Relaxed structures from a DFT study of the etch step *AlF + *O + HF(g) + HF(g) → *AlF-F + *O-H + HF(g), where F is shared with Al (HF splitting its H-F bond over AlF and O, with a second HF as the proton's relay) on fluorinated α-Al2O3(1-102), with 8.2 terminal F and 8.2 bridging F per nm²

They can include metastable forms, forms that only their symmetry keeps from distorting, and reference structures, such as a clean host or a free molecule. Many lattices were held, and may come from another functional. Learned potentials proposed many of the starting structures, and made any amorphous part.

A slab (60 Al, 42 F, 2 H and 70 O atoms), relaxed in r2SCAN+rVV10 with the first 60 atoms held:
174
Lattice="10.7983 0 0 0.6738 11.2722 0 0 0 30" pbc="T T F"
F 8.85 0.266 6
F 0.411 1.904 6.001
F 4.666 2.52 6.001
F 7.025 4.159 6.001
F 0.482 4.775 6.001
F 2.84 6.413 6.001
F 7.095 7.029 6
F 9.453 8.667 6.001
F 2.911 9.284 6.001
F 5.269 10.922 6.001
F 1.98 0.335 7.452
F 6.678 0.714 7.452
F 8.594 2.59 7.452
F 2.493 2.968 7.452
F 4.409 4.844 7.452
F 9.107 5.222 7.452
F 11.023 7.099 7.452
F 4.922 7.477 7.452
F 6.838 9.353 7.452
F 0.738 9.731 7.452
Al 8.525 0.551 7.565
Al 0.829 1.789 7.566
Al 4.34 2.805 7.566
Al 7.442 4.043 7.565
Al 10.954 5.06 7.566
Al 3.258 6.297 7.566
Al 6.769 7.314 7.565
Al 9.871 8.552 7.565
Al 2.585 9.569 7.565
Al 5.686 10.806 7.566
O 10.213 0.896 8.395
O 4.372 1.134 8.395
O 6.029 3.15 8.395
O 10.986 3.389 8.395
O 1.844 5.405 8.395
O 6.802 5.643 8.395
O 8.458 7.659 8.395
O 2.617 7.898 8.395
O 4.273 9.914 8.395
O 9.231 10.152 8.395
Al 2.865 0.33 9.176
Al 6.187 1.45 9.176
Al 9.479 2.585 9.176
Al 2.002 3.704 9.176
Al 5.295 4.839 9.176
Al 8.616 5.959 9.176
Al 1.11 7.094 9.176
Al 4.431 8.213 9.176
Al 7.724 9.348 9.176
Al 11.045 10.468 9.176
O 8.004 1.367 9.489
O 1.796 1.802 9.488
O 3.819 3.622 9.489
O 8.411 4.057 9.489
O 10.433 5.876 9.489
O 4.226 6.311 9.489
O 6.248 8.13 9.489
O 10.84 8.565 9.489
O 2.063 10.385 9.489
O 6.655 10.82 9.489
O 1.305 3.973 10.847
O 7.923 6.235 10.85
O 1.729 6.67 10.842
O 10.343 10.75 10.847
O 5.494 1.726 10.859
O 10.09 2.153 10.854
O 5.913 4.406 10.859
O 3.744 8.486 10.854
O 8.329 8.924 10.851
O 4.157 11.167 10.852
Al 8.584 0.946 11.196
Al 1.106 2.053 11.192
Al 4.403 3.187 11.197
Al 7.73 4.309 11.204
Al 11.024 5.432 11.183
Al 3.545 6.549 11.189
Al 6.837 7.682 11.192
Al 10.142 8.815 11.18
Al 2.659 9.944 11.189
Al 5.971 11.075 11.194
O 7.092 0.103 11.931
O 1.234 0.344 11.907
O 2.909 2.329 11.869
O 7.845 2.601 11.929
O 9.534 4.589 11.877
O 3.662 4.848 11.895
O 5.348 6.854 11.93
O 10.275 7.112 11.883
O 1.154 9.123 11.908
O 6.095 9.367 11.929
Al 3.033 0.652 12.621
Al 6.344 1.79 12.647
Al 2.168 4 12.617
Al 5.488 5.123 12.648
Al 8.807 6.248 12.633
Al 1.265 7.407 12.603
Al 4.599 8.515 12.641
Al 7.881 9.659 12.625
Al 11.208 10.799 12.599
Al 9.661 2.916 12.651
O 1.097 5.48 12.948
O 4.848 0.543 12.987
O 9.446 0.969 12.969
O 0.663 2.794 13.006
O 5.258 3.221 13.011
O 7.302 5.055 12.996
O 3.086 7.308 12.963
O 7.719 7.735 12.977
O 9.694 9.574 12.958
O 3.516 9.98 12.975
O 2.757 3.509 14.235
O 2.365 0.862 14.331
O 4.727 5.386 14.302
O 9.444 5.785 14.263
O 0.54 7.69 14.286
O 5.21 8.123 14.349
O 0.981 10.377 14.326
O 6.929 1.334 14.386
O 8.972 3.141 14.361
O 7.224 9.941 14.364
Al 8.763 1.267 14.621
Al 0.417 5.779 14.618
Al 3.56 6.74 14.612
Al 7.043 7.878 14.645
Al 10.341 9.138 14.583
Al 2.797 10.294 14.623
Al 5.439 0.143 14.652
Al 1.378 2.414 14.715
Al 4.461 3.532 14.712
Al 7.972 4.765 14.764
O 10.582 1.574 15.438
O 2.059 6.18 15.41
O 7.047 6.289 15.436
O 8.831 8.34 15.425
O 2.963 8.635 15.431
O 9.586 10.837 15.417
O 4.743 1.784 15.49
O 6.443 3.852 15.462
O 0.488 4.093 15.521
O 4.663 10.571 15.485
Al 4.69 8.836 16.04
Al 8.131 9.975 16.052
Al 6.442 2.213 16.209
Al 9.832 3.124 16.217
Al 5.665 5.399 16.176
F 4.449 6.846 16.244
Al 11.297 11.184 16.193
Al 3.325 0.904 16.304
H 1.082 4.316 16.307
Al 1.595 7.692 16.263
F 8.285 1.94 16.402
F 2.148 2.215 16.396
F 4.272 4.276 16.421
F 8.751 4.497 16.421
F 6.554 8.747 16.373
F 11.203 9.163 16.353
F 2.308 10.967 16.382
F 6.409 0.057 16.485
F 10.677 6.837 16.682
Al 9.139 7.6 17.056
F 8.76 9.269 17.609
F 10.195 0.083 17.774
F 6.169 2.462 17.813
F 10.392 3.022 17.804
F 1.473 4.605 17.835
F 2.061 7.76 17.844
F 4.621 8.626 17.804
F 3.733 0.551 17.857
F 5.825 5.97 17.89
F 8.436 6.565 18.086
H 0.819 3.985 18.157
Al 5.32 7.369 18.911
F 6.679 8.167 19.354
F 4.176 6.804 19.917

A slab (60 Al, 42 F, 2 H and 70 O atoms), relaxed in r2SCAN+rVV10 with the first 60 atoms held:
174
Lattice="10.7983 0 0 0.6738 11.2722 0 0 0 30" pbc="T T F"
F 8.85 0.266 6
F 0.411 1.904 6.001
F 4.666 2.52 6.001
F 7.025 4.159 6.001
F 0.482 4.775 6.001
F 2.84 6.413 6.001
F 7.095 7.029 6
F 9.453 8.667 6.001
F 2.911 9.284 6.001
F 5.269 10.922 6.001
F 1.98 0.335 7.452
F 6.678 0.714 7.452
F 8.594 2.59 7.452
F 2.493 2.968 7.452
F 4.409 4.844 7.452
F 9.107 5.222 7.452
F 11.023 7.099 7.452
F 4.922 7.477 7.452
F 6.838 9.353 7.452
F 0.738 9.731 7.452
Al 8.525 0.551 7.565
Al 0.829 1.789 7.566
Al 4.34 2.805 7.566
Al 7.442 4.043 7.565
Al 10.954 5.06 7.566
Al 3.258 6.297 7.566
Al 6.769 7.314 7.565
Al 9.871 8.552 7.565
Al 2.585 9.569 7.565
Al 5.686 10.806 7.566
O 10.213 0.896 8.395
O 4.372 1.134 8.395
O 6.029 3.15 8.395
O 10.986 3.389 8.395
O 1.844 5.405 8.395
O 6.802 5.643 8.395
O 8.458 7.659 8.395
O 2.617 7.898 8.395
O 4.273 9.914 8.395
O 9.231 10.152 8.395
Al 2.865 0.33 9.176
Al 6.187 1.45 9.176
Al 9.479 2.585 9.176
Al 2.002 3.704 9.176
Al 5.295 4.839 9.176
Al 8.616 5.959 9.176
Al 1.11 7.094 9.176
Al 4.431 8.213 9.176
Al 7.724 9.348 9.176
Al 11.045 10.468 9.176
O 8.004 1.367 9.489
O 1.796 1.802 9.488
O 3.819 3.622 9.489
O 8.411 4.057 9.489
O 10.433 5.876 9.489
O 4.226 6.311 9.489
O 6.248 8.13 9.489
O 10.84 8.565 9.489
O 2.063 10.385 9.489
O 6.655 10.82 9.489
O 10.094 2.155 10.849
O 1.736 6.663 10.841
O 10.341 10.753 10.844
O 5.493 1.725 10.859
O 1.31 3.984 10.856
O 5.906 4.406 10.86
O 7.913 6.234 10.853
O 3.754 8.481 10.855
O 8.326 8.924 10.853
O 4.158 11.158 10.854
Al 8.587 0.946 11.193
Al 1.113 2.053 11.195
Al 4.394 3.188 11.195
Al 7.721 4.314 11.202
Al 11.019 5.437 11.191
Al 3.552 6.555 11.191
Al 6.843 7.687 11.196
Al 10.141 8.812 11.177
Al 2.659 9.93 11.186
Al 5.973 11.069 11.192
O 10.267 7.101 11.838
O 7.093 0.104 11.939
O 1.235 0.338 11.911
O 2.909 2.321 11.87
O 7.843 2.604 11.928
O 9.527 4.586 11.863
O 3.669 4.855 11.916
O 5.358 6.853 11.944
O 1.154 9.121 11.891
O 6.104 9.367 11.937
Al 3.03 0.632 12.618
Al 6.343 1.786 12.631
Al 9.662 2.927 12.632
Al 2.147 4.035 12.629
Al 8.815 6.257 12.622
Al 1.263 7.389 12.582
Al 7.884 9.655 12.644
Al 11.2 10.794 12.594
Al 5.477 5.13 12.663
Al 4.627 8.508 12.661
O 4.848 0.538 12.983
O 9.448 0.985 12.96
O 0.659 2.79 12.99
O 5.255 3.222 12.999
O 7.282 5.052 13.005
O 1.113 5.504 13.011
O 3.101 7.303 12.955
O 7.74 7.745 13.003
O 9.695 9.585 12.952
O 3.518 9.96 12.981
O 2.756 3.48 14.219
O 9.437 5.779 14.218
O 0.532 7.695 14.175
O 2.358 0.827 14.334
O 0.964 10.376 14.326
O 6.919 1.362 14.382
O 8.973 3.161 14.361
O 4.688 5.375 14.389
O 5.268 8.12 14.366
O 7.231 9.942 14.402
Al 5.444 0.134 14.644
Al 8.746 1.295 14.598
Al 3.528 6.816 14.62
Al 10.354 9.088 14.563
Al 2.766 10.218 14.621
Al 1.373 2.385 14.662
Al 4.462 3.464 14.659
Al 7.145 7.888 14.72
Al 8.004 4.797 14.753
Al 0.385 5.976 14.77
O 10.59 1.613 15.424
O 3.009 8.554 15.408
O 9.564 10.939 15.396
O 4.719 1.767 15.46
O 6.343 3.825 15.463
O 0.523 4.128 15.479
O 7.081 6.272 15.454
O 8.869 8.399 15.508
O 4.671 10.573 15.475
O 2.163 6.245 15.651
Al 4.732 8.868 16.044
Al 9.867 3.167 16.148
H 1.223 4.331 16.134
Al 5.701 5.409 16.081
Al 8.176 10.014 16.085
Al 11.267 11.19 16.139
Al 3.284 0.868 16.229
Al 6.429 2.174 16.209
F 4.618 6.889 16.315
F 11.024 9.219 16.329
F 8.295 2.007 16.432
F 2.1 2.176 16.358
F 8.744 4.472 16.445
F 10.522 6.536 16.391
F 2.291 10.898 16.355
F 6.414 0.117 16.48
F 3.935 4.103 16.467
F 6.484 8.802 16.513
Al 2.448 7.489 16.992
Al 9.868 7.969 17.217
F 3.813 8.67 17.61
F 8.894 9.558 17.629
F 10.291 0.209 17.741
F 3.672 0.636 17.815
F 6.067 2.456 17.795
F 10.619 3.143 17.78
F 5.426 5.22 17.814
F 1.053 7.857 17.938
H 0.833 3.556 17.982
F 1.889 4.128 17.989
Al 3.656 4.599 18.186
F 3.089 6.274 18.172
F 9.112 7.157 18.429
F 3.956 3.902 19.624

A slab (60 Al, 42 F, 2 H and 70 O atoms), relaxed in r2SCAN+rVV10 with the first 60 atoms held:
174
Lattice="10.7983 0 0 0.6738 11.2722 0 0 0 30" pbc="T T F"
F 8.85 0.266 6
F 0.411 1.904 6.001
F 4.666 2.52 6.001
F 7.025 4.159 6.001
F 0.482 4.775 6.001
F 2.84 6.413 6.001
F 7.095 7.029 6
F 9.453 8.667 6.001
F 2.911 9.284 6.001
F 5.269 10.922 6.001
F 1.98 0.335 7.452
F 6.678 0.714 7.452
F 8.594 2.59 7.452
F 2.493 2.968 7.452
F 4.409 4.844 7.452
F 9.107 5.222 7.452
F 11.023 7.099 7.452
F 4.922 7.477 7.452
F 6.838 9.353 7.452
F 0.738 9.731 7.452
Al 8.525 0.551 7.565
Al 0.829 1.789 7.566
Al 4.34 2.805 7.566
Al 7.442 4.043 7.565
Al 10.954 5.06 7.566
Al 3.258 6.297 7.566
Al 6.769 7.314 7.565
Al 9.871 8.552 7.565
Al 2.585 9.569 7.565
Al 5.686 10.806 7.566
O 10.213 0.896 8.395
O 4.372 1.134 8.395
O 6.029 3.15 8.395
O 10.986 3.389 8.395
O 1.844 5.405 8.395
O 6.802 5.643 8.395
O 8.458 7.659 8.395
O 2.617 7.898 8.395
O 4.273 9.914 8.395
O 9.231 10.152 8.395
Al 2.865 0.33 9.176
Al 6.187 1.45 9.176
Al 9.479 2.585 9.176
Al 2.002 3.704 9.176
Al 5.295 4.839 9.176
Al 8.616 5.959 9.176
Al 1.11 7.094 9.176
Al 4.431 8.213 9.176
Al 7.724 9.348 9.176
Al 11.045 10.468 9.176
O 8.004 1.367 9.489
O 1.796 1.802 9.488
O 3.819 3.622 9.489
O 8.411 4.057 9.489
O 10.433 5.876 9.489
O 4.226 6.311 9.489
O 6.248 8.13 9.489
O 10.84 8.565 9.489
O 2.063 10.385 9.489
O 6.655 10.82 9.489
O 5.485 1.724 10.848
O 10.102 2.16 10.846
O 7.918 6.236 10.85
O 8.338 8.918 10.85
O 10.352 10.74 10.847
O 1.314 3.978 10.856
O 5.905 4.417 10.851
O 1.726 6.659 10.853
O 3.739 8.491 10.854
O 4.147 11.178 10.853
Al 8.59 0.923 11.196
Al 1.111 2.052 11.194
Al 4.411 3.182 11.19
Al 7.724 4.3 11.187
Al 11.02 5.434 11.188
Al 3.541 6.557 11.193
Al 6.837 7.698 11.191
Al 10.156 8.815 11.194
Al 2.647 9.954 11.193
Al 5.963 11.075 11.191
O 7.09 0.087 11.902
O 1.234 0.353 11.921
O 2.918 2.356 11.929
O 7.831 2.59 11.857
O 9.528 4.606 11.9
O 3.667 4.854 11.93
O 5.343 6.858 11.916
O 10.277 7.104 11.921
O 1.16 9.1 11.889
O 6.091 9.365 11.912
Al 3.032 0.648 12.647
Al 6.379 1.755 12.632
Al 9.637 2.879 12.607
Al 2.168 4.003 12.641
Al 5.483 5.151 12.624
Al 8.771 6.265 12.621
Al 1.283 7.411 12.625
Al 4.596 8.54 12.618
Al 7.905 9.665 12.626
Al 11.198 10.792 12.635
O 4.847 0.54 12.973
O 9.436 0.963 12.959
O 0.669 2.812 12.994
O 5.285 3.223 12.967
O 7.287 5.048 12.979
O 1.09 5.472 12.974
O 3.099 7.304 12.976
O 7.694 7.73 12.968
O 9.709 9.544 12.972
O 3.513 9.994 12.977
O 8.909 3.131 14.215
O 6.936 1.317 14.329
O 9.363 5.846 14.344
O 5.188 8.093 14.329
O 7.214 9.906 14.335
O 1.019 10.262 14.269
O 2.351 0.922 14.364
O 2.78 3.622 14.367
O 4.802 5.394 14.363
O 0.599 7.63 14.356
Al 5.486 0.117 14.634
Al 4.616 3.473 14.625
Al 7.963 4.545 14.642
Al 0.374 5.758 14.612
Al 3.734 6.893 14.637
Al 7.005 8.021 14.632
Al 2.783 10.272 14.641
Al 8.831 1.358 14.735
Al 1.123 2.343 14.705
Al 10.347 9.16 14.657
O 10.586 1.409 15.347
O 4.734 1.82 15.43
O 2.245 6.088 15.426
O 7.165 6.308 15.42
O 8.819 8.327 15.417
O 3.001 8.568 15.434
O 4.634 10.592 15.414
O 6.41 3.822 15.454
O 0.55 4.127 15.498
O 9.612 10.789 15.473
Al 2.319 4.384 16.062
Al 3.287 0.925 16.173
Al 5.753 5.424 16.167
Al 8.834 6.667 16.177
Al 1.591 7.693 16.214
Al 4.679 8.945 16.233
Al 8.185 9.94 16.238
Al 6.445 2.113 16.257
F 6.308 0.084 16.374
F 8.18 1.871 16.379
F 2.156 2.408 16.368
F 10.68 6.444 16.404
F 4.624 6.852 16.377
F 6.502 8.732 16.357
F 11.224 9.065 16.375
F 2.297 10.978 16.359
Al 11.231 11.237 16.365
F 4.076 4.282 16.456
F 8.913 4.691 16.463
Al 10.596 4.165 17.269
F 1.552 4.565 17.643
F 10.403 2.61 17.728
F 3.657 0.818 17.764
F 6.051 2.515 17.803
F 6.17 5.339 17.805
F 8.452 6.927 17.762
F 1.946 7.39 17.786
F 4.339 9.137 17.817
F 8.5 9.774 17.831
F 11.008 11.204 17.975
H 7.167 5.082 18.709
F 10.043 5.059 18.673
H 8.959 5.018 19.02
F 7.875 4.829 19.379

A slab (60 Al, 42 F, 2 H and 70 O atoms), relaxed in r2SCAN+rVV10 with the first 60 atoms held:
174
Lattice="10.7983 0 0 0.6738 11.2722 0 0 0 30" pbc="T T F"
F 8.85 0.266 6
F 0.411 1.904 6.001
F 4.666 2.52 6.001
F 7.025 4.159 6.001
F 0.482 4.775 6.001
F 2.84 6.413 6.001
F 7.095 7.029 6
F 9.453 8.667 6.001
F 2.911 9.284 6.001
F 5.269 10.922 6.001
F 1.98 0.335 7.452
F 6.678 0.714 7.452
F 8.594 2.59 7.452
F 2.493 2.968 7.452
F 4.409 4.844 7.452
F 9.107 5.222 7.452
F 11.023 7.099 7.452
F 4.922 7.477 7.452
F 6.838 9.353 7.452
F 0.738 9.731 7.452
Al 8.525 0.551 7.565
Al 0.829 1.789 7.566
Al 4.34 2.805 7.566
Al 7.442 4.043 7.565
Al 10.954 5.06 7.566
Al 3.258 6.297 7.566
Al 6.769 7.314 7.565
Al 9.871 8.552 7.565
Al 2.585 9.569 7.565
Al 5.686 10.806 7.566
O 10.213 0.896 8.395
O 4.372 1.134 8.395
O 6.029 3.15 8.395
O 10.986 3.389 8.395
O 1.844 5.405 8.395
O 6.802 5.643 8.395
O 8.458 7.659 8.395
O 2.617 7.898 8.395
O 4.273 9.914 8.395
O 9.231 10.152 8.395
Al 2.865 0.33 9.176
Al 6.187 1.45 9.176
Al 9.479 2.585 9.176
Al 2.002 3.704 9.176
Al 5.295 4.839 9.176
Al 8.616 5.959 9.176
Al 1.11 7.094 9.176
Al 4.431 8.213 9.176
Al 7.724 9.348 9.176
Al 11.045 10.468 9.176
O 8.004 1.367 9.489
O 1.796 1.802 9.488
O 3.819 3.622 9.489
O 8.411 4.057 9.489
O 10.433 5.876 9.489
O 4.226 6.311 9.489
O 6.248 8.13 9.489
O 10.84 8.565 9.489
O 2.063 10.385 9.489
O 6.655 10.82 9.489
O 10.09 2.147 10.849
O 1.308 3.978 10.84
O 1.725 6.673 10.842
O 5.494 1.725 10.851
O 5.919 4.412 10.854
O 7.928 6.243 10.856
O 3.746 8.486 10.857
O 8.328 8.918 10.861
O 10.343 10.745 10.853
O 4.152 11.164 10.851
Al 8.586 0.947 11.196
Al 1.1 2.054 11.194
Al 4.409 3.186 11.189
Al 7.739 4.31 11.205
Al 11.025 5.432 11.182
Al 3.538 6.55 11.183
Al 6.84 7.681 11.193
Al 10.148 8.814 11.185
Al 2.655 9.944 11.192
Al 5.964 11.075 11.191
O 7.09 0.095 11.925
O 1.234 0.342 11.913
O 2.915 2.331 11.857
O 7.844 2.596 11.9
O 9.537 4.592 11.873
O 3.671 4.852 11.894
O 5.353 6.857 11.936
O 10.278 7.119 11.904
O 1.151 9.12 11.927
O 6.095 9.362 11.938
Al 3.02 0.669 12.629
Al 6.361 1.785 12.627
Al 2.17 3.993 12.597
Al 5.507 5.124 12.637
Al 1.251 7.394 12.63
Al 4.601 8.513 12.64
Al 7.876 9.653 12.631
Al 11.199 10.811 12.607
Al 9.662 2.917 12.653
Al 8.812 6.245 12.654
O 1.1 5.477 12.939
O 4.837 0.547 12.969
O 9.442 0.972 12.982
O 0.67 2.786 12.98
O 5.275 3.217 12.984
O 7.308 5.057 12.999
O 3.085 7.306 12.953
O 7.735 7.74 13.028
O 9.688 9.574 12.974
O 3.515 9.983 12.978
O 2.779 3.52 14.208
O 8.912 3.139 14.31
O 4.752 5.357 14.316
O 9.456 5.796 14.274
O 0.569 7.705 14.346
O 0.968 10.395 14.337
O 2.349 0.892 14.359
O 6.92 1.327 14.358
O 5.199 8.078 14.365
O 7.218 9.945 14.367
Al 5.435 0.171 14.624
Al 8.762 1.332 14.649
Al 4.483 3.497 14.648
Al 0.43 5.599 14.641
Al 3.583 6.702 14.56
Al 10.315 9.135 14.593
Al 2.785 10.315 14.608
Al 7.086 7.85 14.719
Al 1.34 2.54 14.765
Al 8.015 4.738 14.778
O 0.441 4.015 15.426
O 2.091 6.135 15.364
O 2.957 8.658 15.424
O 4.65 10.596 15.437
O 9.59 10.874 15.447
O 10.553 1.578 15.507
O 4.731 1.801 15.451
O 6.423 3.826 15.473
O 7.048 6.253 15.456
O 8.896 8.414 15.586
Al 4.703 8.893 15.98
Al 8.091 10.037 16.014
Al 1.546 7.663 16.08
Al 3.29 0.939 16.228
Al 6.429 2.186 16.224
Al 5.712 5.356 16.177
Al 11.297 11.191 16.158
Al 9.977 3.192 16.343
F 4.361 6.776 16.26
F 11.298 9.188 16.344
F 6.339 0.117 16.44
F 8.226 1.922 16.407
F 2.165 2.27 16.418
F 4.232 4.229 16.437
F 6.511 8.751 16.351
F 2.288 10.996 16.406
F 8.761 4.464 16.451
F 10.774 6.939 16.814
Al 9.388 7.976 17.385
H 3.391 4.629 17.574
F 2.337 7.518 17.694
F 4.54 8.58 17.722
F 8.499 9.596 17.658
F 3.723 0.57 17.781
F 6.074 2.489 17.809
F 10.348 2.864 17.918
F 5.531 5.9 17.911
F 10.914 11.012 17.858
F 8.382 6.919 18.118
F 3.1 5.248 18.272
Al 3.981 6.923 18.307
H 10.7 9.833 18.373
F 10.518 8.811 18.602
F 4.007 7.139 19.922

A slab (60 Al, 42 F, 2 H and 70 O atoms), relaxed in r2SCAN+rVV10 with the first 60 atoms held:
174
Lattice="10.7983 0 0 0.6738 11.2722 0 0 0 30" pbc="T T F"
F 8.85 0.266 6
F 0.411 1.904 6.001
F 4.666 2.52 6.001
F 7.025 4.159 6.001
F 0.482 4.775 6.001
F 2.84 6.413 6.001
F 7.095 7.029 6
F 9.453 8.667 6.001
F 2.911 9.284 6.001
F 5.269 10.922 6.001
F 1.98 0.335 7.452
F 6.678 0.714 7.452
F 8.594 2.59 7.452
F 2.493 2.968 7.452
F 4.409 4.844 7.452
F 9.107 5.222 7.452
F 11.023 7.099 7.452
F 4.922 7.477 7.452
F 6.838 9.353 7.452
F 0.738 9.731 7.452
Al 8.525 0.551 7.565
Al 0.829 1.789 7.566
Al 4.34 2.805 7.566
Al 7.442 4.043 7.565
Al 10.954 5.06 7.566
Al 3.258 6.297 7.566
Al 6.769 7.314 7.565
Al 9.871 8.552 7.565
Al 2.585 9.569 7.565
Al 5.686 10.806 7.566
O 10.213 0.896 8.395
O 4.372 1.134 8.395
O 6.029 3.15 8.395
O 10.986 3.389 8.395
O 1.844 5.405 8.395
O 6.802 5.643 8.395
O 8.458 7.659 8.395
O 2.617 7.898 8.395
O 4.273 9.914 8.395
O 9.231 10.152 8.395
Al 2.865 0.33 9.176
Al 6.187 1.45 9.176
Al 9.479 2.585 9.176
Al 2.002 3.704 9.176
Al 5.295 4.839 9.176
Al 8.616 5.959 9.176
Al 1.11 7.094 9.176
Al 4.431 8.213 9.176
Al 7.724 9.348 9.176
Al 11.045 10.468 9.176
O 8.004 1.367 9.489
O 1.796 1.802 9.488
O 3.819 3.622 9.489
O 8.411 4.057 9.489
O 10.433 5.876 9.489
O 4.226 6.311 9.489
O 6.248 8.13 9.489
O 10.84 8.565 9.489
O 2.063 10.385 9.489
O 6.655 10.82 9.489
O 5.486 1.724 10.848
O 10.101 2.162 10.848
O 7.92 6.236 10.849
O 8.339 8.917 10.85
O 10.352 10.742 10.848
O 1.313 3.976 10.857
O 5.905 4.416 10.85
O 1.725 6.658 10.853
O 3.738 8.491 10.853
O 4.148 11.178 10.853
Al 8.591 0.926 11.197
Al 1.11 2.053 11.194
Al 4.411 3.181 11.19
Al 7.723 4.3 11.184
Al 11.021 5.434 11.189
Al 3.54 6.556 11.192
Al 6.838 7.697 11.19
Al 10.158 8.816 11.194
Al 2.646 9.955 11.193
Al 5.964 11.075 11.192
O 7.092 0.087 11.902
O 1.233 0.354 11.92
O 2.917 2.355 11.929
O 7.832 2.593 11.861
O 9.528 4.608 11.905
O 3.665 4.853 11.926
O 5.343 6.858 11.912
O 10.278 7.103 11.923
O 1.159 9.1 11.888
O 6.093 9.365 11.912
Al 3.032 0.648 12.646
Al 6.378 1.755 12.634
Al 9.637 2.881 12.615
Al 2.169 4.002 12.643
Al 5.477 5.151 12.621
Al 8.775 6.265 12.621
Al 1.285 7.411 12.625
Al 4.595 8.54 12.616
Al 7.905 9.665 12.626
Al 11.197 10.796 12.634
O 4.848 0.538 12.972
O 9.436 0.968 12.964
O 0.667 2.814 13.001
O 5.285 3.223 12.967
O 7.285 5.051 12.972
O 1.091 5.47 12.975
O 3.1 7.303 12.975
O 7.698 7.727 12.969
O 9.708 9.545 12.972
O 3.513 9.994 12.975
O 8.906 3.14 14.227
O 6.939 1.315 14.328
O 5.191 8.093 14.322
O 7.218 9.904 14.338
O 1.019 10.263 14.264
O 2.35 0.919 14.362
O 2.781 3.622 14.367
O 4.803 5.391 14.353
O 9.365 5.837 14.358
O 0.598 7.63 14.354
Al 5.487 0.119 14.636
Al 4.623 3.482 14.629
Al 7.934 4.546 14.624
Al 0.385 5.754 14.616
Al 3.744 6.887 14.635
Al 7.003 8.016 14.63
Al 2.783 10.273 14.639
Al 8.828 1.361 14.742
Al 1.124 2.34 14.711
Al 10.349 9.162 14.656
O 10.582 1.412 15.355
O 4.735 1.819 15.427
O 2.245 6.091 15.424
O 7.176 6.299 15.419
O 8.823 8.32 15.421
O 3 8.571 15.431
O 4.634 10.59 15.414
O 6.413 3.82 15.457
O 0.555 4.136 15.518
O 9.613 10.789 15.473
Al 2.332 4.385 16.055
Al 8.846 6.644 16.148
Al 3.292 0.924 16.175
Al 5.768 5.42 16.225
Al 1.593 7.697 16.21
Al 4.676 8.94 16.232
Al 8.181 9.942 16.224
Al 6.441 2.12 16.269
F 6.307 0.075 16.371
F 8.175 1.872 16.387
F 2.157 2.399 16.363
F 4.086 4.276 16.448
F 10.685 6.485 16.417
F 4.616 6.859 16.361
F 6.501 8.721 16.352
F 11.228 9.075 16.372
F 2.291 10.976 16.358
Al 11.231 11.237 16.371
F 8.965 4.762 16.561
Al 10.631 4.175 17.313
F 1.607 4.551 17.646
F 3.638 0.8 17.77
F 6.003 2.465 17.81
F 10.413 2.619 17.753
F 6.24 5.386 17.803
F 8.453 7.055 17.753
F 1.939 7.406 17.788
F 4.353 9.133 17.821
F 8.491 9.762 17.821
F 10.993 11.205 17.98
F 10.251 5.092 18.755
H 8.172 6.452 18.914
H 9.292 5.4 19.343
F 8.347 5.857 19.725
